Simulation summary

When Ga1 Mo4 S4 Te4 in I4̄m2 is calculated with HSE06, the maximum site-projected spin moment is 0.236 μB. We ran r²SCAN on Co replacing Ag in Ag1 In1 Te2 in I4̄2d (1-in-8 replacement) and found that its maximum site-projected spin moment is 2.021 μB. We ran HISS on clinopyroxene MnGeO₃(001) surface (film thickness 5.2 Å) (remark: not the ground state) and found that its maximum site-projected spin moment is 4.245 μB. We ran r2SCAN+D4 on Cu replacing Zn in Ga1 Li1 O4 Zn2 in I4̄2m (1-in-8 replacement) (remark: doubtful: the run may have ended in a false, metastable or unconverged electronic or spin state) and found that its maximum site-projected spin moment is 0.630 μB. When Au8 V1(110) surface in I4/mmm (film thickness 18.5 Å) is calculated with r²SCAN (remark: not the ground state), the maximum site-projected spin moment is 2.631 μB. We ran HISS on S7 Se1 V2 W2 in P3m1 and found that its maximum site-projected spin moment is 1.252 μB. We ran HSE06 on Cr1 Mn1 O6 Y2(010) surface in P2₁/c (film thickness 5.6 Å) (remark: not the ground state) and found that its maximum site-projected spin moment is 3.346 μB. We ran HISS on a neutral vacancy on the Te sublattice (next to 3 Zr) in a sheet of Te6 V1 Zr2 (27 atoms per supercell) and found that its maximum site-projected spin moment is 2.040 μB.